At the r²SCAN+rVV10 with HSE06 band edges level, an Au(100)/SnF3(100) stack (remark: this method failed a lab check: a barrier's change between two metals on one substrate) shows an n-SBH of 1.37 eV and a p-SBH of 2.60 eV.
According to r²SCAN with HSE06 band edges, a CoSi2/InGaP2(110) Schottky contact (remark: this method failed a lab check: a barrier's change between two contacts on one III–V crystal; this method failed a lab check: a barrier's change between two nitrides or other such compounds on Si or Ge) has an n-SBH of 0.994 eV and a p-SBH of 0.739 eV.
At the r²SCAN with HSE06 band edges level, WSi2 on BeTe(001) (remark: this method failed a lab check: a barrier's change between two contacts on one III–V crystal; this method failed a lab check: a barrier's change between two nitrides or other such compounds on Si or Ge) shows an n-SBH of 1.73 eV and a p-SBH of 0.680 eV.
According to r²SCAN+rVV10 with HSE06 band edges, a Mo2B(001)/MoSe2(0001) stack (remark: this method failed a lab check: a barrier's change between two metals on one substrate) has an n-SBH of 0.539 eV and a p-SBH of 0.862 eV.
At the r²SCAN+rVV10 with HSE06 band edges level, a LaSn3(100)/NaF(100) stack (remark: this method failed a lab check: a barrier's change between two metals on one substrate) shows an n-SBH of 1.90 eV and a p-SBH of 6.94 eV.
At the r²SCAN+rVV10 with HSE06 band edges level, a CrB4(101)/CaO(100) stack (remark: this method failed a lab check: a barrier's change between two metals on one substrate) shows an n-SBH of 2.76 eV and a p-SBH of 2.55 eV.
According to r²SCAN with HSE06 band edges, a SrSi/SiGe(100) Schottky contact has an n-SBH of 0.680 eV and a p-SBH of 0.354 eV.
According to r²SCAN+rVV10 with HSE06 band edges, an Al(111)/AlSb(110) stack (remark: this method failed a lab check: a barrier's change between two metals on one substrate) has an n-SBH of 0.921 eV and a p-SBH of 0.633 eV.
At the r²SCAN with hybrid band edges level, an amorphous Si0.6Nd0.4O1.1N0.47/4H-SiC gate stack (remark: a learned potential made the glass; this method failed a lab check: barrier for electrons; 4f levels left out) shows a conduction band offset (barrier for electrons) of 1.41 eV.
At the r²SCAN+rVV10 with HSE06 band edges level, a tetragonal YSi2(001)/SrTiO3(100) stack (remark: this method failed a lab check: a barrier's change between two metals on one substrate) shows an n-SBH of 0.425 eV and a p-SBH of 2.91 eV.
At the r²SCAN+rVV10 with HSE06 band edges level, a MgB2(10-11)/hexagonal BN(0001) stack (remark: this method failed a lab check: a barrier's change between two metals on one substrate) shows an n-SBH of 1.94 eV and a p-SBH of 3.58 eV.
According to r²SCAN+rVV10 with HSE06 band edges, Ca2N/1L WSSe (S side down) (remark: this method failed a lab check: a barrier's change between two contacts, against spectra) has an n-SBH of 0.510 eV and a p-SBH of 1.42 eV.
According to r²SCAN+rVV10 with HSE06 band edges, a TmMg(110)/CdF2(110) stack (remark: this method failed a lab check: a barrier's change between two metals on one substrate; 4f levels left out) has an n-SBH of -0.0986 eV and a p-SBH of 5.32 eV.
At the r²SCAN+rVV10 with HSE06 band edges level, TiAl(101)/AlF3(01−12) (rhombohedral trifluoride type) shows an n-SBH of 2.36 eV.
At the r²SCAN+rVV10 with HSE06 band edges level, P-6m2 WC(10-10) on R-3m CuAlO2(01-12) (remark: this method failed a lab check: a barrier's change between two metals on one substrate) shows an n-SBH of 2.32 eV and a p-SBH of 1.18 eV.
According to r²SCAN+rVV10 with HSE06 band edges, an YbHg(110)/AlSb(110) stack (remark: this method failed a lab check: a barrier's change between two metals on one substrate) has an n-SBH of 0.931 eV and a p-SBH of 0.624 eV.
According to r²SCAN+rVV10 with HSE06 band edges, P63/mcm Hf5Ge3(10-10) on F-43m ZnSe(110) (remark: this method failed a lab check: a barrier's change between two metals on one substrate) has an n-SBH of 0.393 eV and a p-SBH of 1.95 eV.
According to r²SCAN+rVV10 with HSE06 band edges, a LaRu2(100)/CaS(100) stack (remark: this method failed a lab check: a barrier's change between two metals on one substrate) has an n-SBH of 0.885 eV and a p-SBH of 2.51 eV.
At the r²SCAN+rVV10 with HSE06 band edges level, Fm-3m Co2FeAl(100) on I41/a SrWO4(001) (remark: this method failed a lab check: a barrier's change between two metals on one substrate) shows an n-SBH of 1.06 eV and a p-SBH of 4.89 eV.
According to r²SCAN+rVV10 with HSE06 band edges, a TiAl3(112)/AlGaN2(100) [wurtzite (11-20)] stack (remark: this method failed a lab check: a barrier's change between two metals on one substrate) has an n-SBH of 1.63 eV and a p-SBH of 2.75 eV.
According to r²SCAN+rVV10 with HSE06 band edges, Pnma Ir2Si(010) on F-43m ZnS(110) (remark: this method failed a lab check: a barrier's change between two metals on one substrate) has an n-SBH of 1.80 eV and a p-SBH of 1.60 eV.
At the r²SCAN with HSE06 band edges level, a Mo/InGaAs2(001) Schottky contact (remark: this method failed a lab check: a barrier's change between two contacts on one III–V crystal; this method failed a lab check: a barrier's change between two nitrides or other such compounds on Si or Ge) shows an n-SBH of 0.0225 eV and a p-SBH of 0.496 eV.
At the r²SCAN+rVV10 with HSE06 band edges level, P21212 Pd7Se4(100) on P63mc GaN(11-20) (remark: this method failed a lab check: a barrier's change between two metals on one substrate) shows an n-SBH of 1.58 eV and a p-SBH of 1.62 eV.
According to r²SCAN+rVV10 with HSE06 band edges, Cu(111)/LiTaO3(10−10) (lithium niobate type) has an n-SBH of 1.45 eV.